Calculated properties

| crystal | space group | system | functional | remark | result |
|---|---|---|---|---|---|
| Sr15NiCo8Nb8O48 | P1, No. 1 | - | r2SCAN+U | - | cell volume per atom 12.4 A^3/atom |
| double perovskite Ba2CoWO6 | - | (331) surface plane | r2SCAN | may be polar | specific surface energy 1.08 J/m2 |
| Ba4CaZnSi8B4O28 | Cm, No. 8 | - | PBE0 | - | calculated energy band gap 7.21 eV |
| Bi3SeBr7 | P3m1, No. 156 | - | r2SCAN+rVV10 | - | magnetic moment per atom 0.00 μB per atom |
| Ca2NbO4Cl | Pbcm | - | r2SCAN | - | heat of formation -3.08 eV per atom |
| Li5NiNb6O18 | P1, No. 1 | - | r2SCAN | - | density 4.89 g/cm^3; decomposition energy (negative if stable) 40 meV/atom; cohesive energy 6.08 eV per atom; density of states at the Fermi level 0.18 per eV per atom |
| Ag16Ge7RuO24 | P1, No. 1 | - | r2SCAN | - | density 6.56 g/cm^3; decomposition energy (negative if stable) 60 meV/atom; cohesive energy 3.97 eV per atom; density of states at the Fermi level 0.08 per eV per atom |
| CsSbCl4 | C2/m | (001) surface | r2SCAN+rVV10 | about 0.7 eV more on a face of like energy | E_vac − E_CBM (semilocal DFT) 1.96 eV; ionization potential (semilocal DFT) 5.64 eV |
| Sc4InN3 | P6_3/mmc, No. 194 | (10-10) surface plane | r2SCAN | on (10−10), with the saddle 0.18 eV below the gas | r2SCAN activation energy for H2 dissociation from the gas phase 0 eV |
| EuGd2BeO5 | P2_1/c, No. 14 | (10-2) surface plane | r2SCAN | - | specific surface energy 1.31 J/m2 |
| Fe4GeAs3 | Pm, No. 6 | (101) surface plane | r2SCAN | - | specific surface energy 1.01 J/m2 |
| ordered TiGe0.25Si1.75 | P-1, No. 2 | (23-1) surface plane | r2SCAN | - | specific surface energy 1.57 J/m2 |
| La4Zn2O | Fd-3m, No. 227 | - | r2SCAN+rVV10 | - | compression modulus 59 GPa |
| Cd2InSb5 | C2/m, No. 12 | (001) surface plane | r2SCAN+rVV10 | - | specific surface energy 0.49 J/m2 |
| Ca2Ga2S5 | P-3m1 | - | DD-RSH-CAM with spin-orbit coupling | - | calculated energy band gap 2.36 eV |
| BaBi2O4 | C2/m, No. 12 | - | HSE06 | - | calculated energy band gap 3.71 eV |
| Sb2SiS4 | R-3m, No. 166 | (0001) surface plane | r2SCAN+rVV10 | - | E_vac − E_VBM 5.37 eV |
| MgMo3S4 | P-1, No. 2 | - | r2SCAN | - | calculated energy band gap 1.34 eV |
| cubic PbTiO3 | Pm-3m | (100) surface | r2SCAN+rVV10 | - | specific surface energy 1.04 J/m2 |
| SiAsN3 | P2_1, No. 4 | - | HSE06 | - | calculated energy band gap 4.82 eV |
| Sr2Ir2Ge | C2/c | - | r2SCAN | - | magnetic moment per atom 0.00 μB per atom |
| PbIn2O5 | Cmcm, No. 63 | - | r2SCAN | - | heat of formation -1.48 eV per atom |
| Sr2Pd3Sb3 | Immm | - | a search for other structures (r2SCAN+rVV10, from learned potentials' guesses) | - | energy above this phase of the most stable alternative polymorph from a structure search -10 meV/atom |
| K2(H3PO4)(SeO4) | Pc | - | HSE06 | - | calculated lowest direct bandgap 6.50 eV; calculated SOC-corrected band gap 6.42 eV; density 2.54 g/cm^3; decomposition energy (negative if stable) -2 meV/atom |